Calculated properties

[rMS-RPBEl] molybdenum monoarsenide (No. 187), -1% uniaxial strain parallel to [0001]: electronic DOS in a window of about ±0.2 eV centered on the Fermi energy = 0.435 states/eV per atom, mean carrier speed at the Fermi energy = 5.621 10⁵ m/s, direction-averaged ω_p = 5.000 eV, Drude ħω_p (ab-plane component) = 4.762 eV, Drude ħω_p (c-axis component) = 5.443 eV, ρ_0λ averaged over transport directions = 12.59 10⁻¹⁶ Ω m²
[MS-B86bl] barium silicide (No. 191), -2% (11-20) biaxial strain: electronic DOS in a window of about ±0.2 eV centered on the Fermi energy = 0.543 states/eV per atom, mean carrier speed at the Fermi energy = 5.753 10⁵ m/s, strain energy = 5.705 meV/atom, mean in-plane stress σ_∥ (positive = tensile) = -2.085 GPa
[DFT-LDA] CuZrSn (No. 186): electronic DOS in a window of about ±0.2 eV centered on the Fermi energy = 0.425 states/eV per atom
[HSEsol+SOC] A15 wolfram, under uniaxial strain of +1% in the [110] direction, other dimensions fixed: electronic DOS in a window of about ±0.2 eV centered on the Fermi energy = 0.262 states/eV per atom, strain energy = 2.601 meV/atom, uniaxial stress (+ tensile, − compressive) = 5.125 GPa